Crystal	Space group	Case	Theory	Remark	Result
Au2Ag	-	(0001) surface slab, roughly 14 Å in thickness, a {111} face of the cubic parent, outermost gold substituted with palladium	DFT-PBEsol	-	average nearest-neighbor distance 2.797 angstrom; vertical distance between the top and bottom atoms 11.51 angstrom; dNN between a substituted site and the rest of the film 2.764 angstrom
Sc3AlN4(010)	C2/m	6.2 Å thin film	DFT-PBE	-	average nearest-neighbor distance 1.985 angstrom; separation of the film's two opposite outermost atomic planes 4.685 angstrom; shortest interatomic contact 1.875 angstrom
wurtzite aluminum phosphide(11-20)	P6_3mc	3.9 Å thin film	DFT-PBEsol	-	average nearest-neighbor distance 2.302 angstrom; separation of the film's two opposite outermost atomic planes 2.288 angstrom; shortest interatomic contact 2.302 angstrom
WGeSi	Cm	(010) surface, 6.9 Å film	DFT-PBEsol	-	average nearest-neighbor distance 2.542 angstrom; separation of the film's two opposite outermost atomic planes 5.101 angstrom; shortest interatomic contact 2.484 angstrom
WMo2CrN4(11-20)	P-3m1	7.0 Å thin film	DFT (LDA)	doubtful	average nearest-neighbor distance 2.020 angstrom; separation of the film's two opposite outermost atomic planes 5.479 angstrom; shortest interatomic contact 1.877 angstrom
potassium fluoride (KF)	Fm-3m	(001) facet, 15.9 Å thin film	DFT-PBEsol	-	average nearest-neighbor distance 2.632 angstrom; separation of the film's two opposite outermost atomic planes 13.24 angstrom; shortest interatomic contact 2.617 angstrom
cesium peroxide (CsO)	Immm	(010) facet, 9.5 Å thin film	DFT-r2SCAN	-	average nearest-neighbor distance 2.205 angstrom; separation of the film's two opposite outermost atomic planes 7.736 angstrom; shortest interatomic contact 1.509 angstrom
MgCd4SSe4(100)	Imm2	4.3 Å thin film	DFT-PBEsol	-	average nearest-neighbor distance 2.513 angstrom; separation of the film's two opposite outermost atomic planes 3.034 angstrom; shortest interatomic contact 2.368 angstrom
BaNi2As2(001)	C2/m	11.7 Å thin film	DFT-PBEsol	-	average nearest-neighbor distance 2.481 angstrom; separation of the film's two opposite outermost atomic planes 10.66 angstrom; shortest interatomic contact 2.255 angstrom
B1 cerium monosulfide(110)	-	16.1 Å thin film	DFT-PBE	-	average nearest-neighbor distance 2.815 angstrom; separation of the film's two opposite outermost atomic planes 14.19 angstrom; shortest interatomic contact 2.733 angstrom
YTi2S4I(101)	P4/mmm	8.3 Å thin film	DFT-PBEsol	-	average nearest-neighbor distance 2.412 angstrom; separation of the film's two opposite outermost atomic planes 6.325 angstrom; shortest interatomic contact 2.272 angstrom
ScAlO3	R3c	(11-20) surface, 7.6 Å film	DFT-r2SCAN	-	average nearest-neighbor distance 1.893 angstrom; separation of the film's two opposite outermost atomic planes 6.687 angstrom; shortest interatomic contact 1.799 angstrom
KNdO2(11-20)	R-3m	3.6 Å thin film	DFT-PBE	-	average nearest-neighbor distance 2.266 angstrom; separation of the film's two opposite outermost atomic planes 2.001 angstrom; shortest interatomic contact 2.150 angstrom
NiAs-type PtSn	P63/mmc	(10-10) surface, 14.3 Å film	DFT-PBEsol	-	average nearest-neighbor distance 2.700 angstrom; separation of the film's two opposite outermost atomic planes 12.68 angstrom; shortest interatomic contact 2.688 angstrom
Ga3P2As(010)	Imm2	5.8 Å thin film	DFT-PBEsol	-	average nearest-neighbor distance 2.360 angstrom; separation of the film's two opposite outermost atomic planes 4.316 angstrom; shortest interatomic contact 2.330 angstrom
antifluorite Rb2Se	Fm-3m	(110) surface, 17.2 Å film	DFT-r2SCAN	-	average nearest-neighbor distance 3.428 angstrom; separation of the film's two opposite outermost atomic planes 14.21 angstrom; shortest interatomic contact 3.386 angstrom